GGA-PBEsol run on actinium nitride (AcN) [P63mc, hexagonal], (10-10) face, thickness t = 11.0 Å (remark: doubtful: the gap is so narrow that the bands may be crossed or inverted) finished: calculated E_gap = 0.02 eV
GGA-PBE run on rock salt cesium chloride(001) slab [Fm-3m, cubic], thickness t = 10.6 Å finished: E_surf = 0.09 J/m2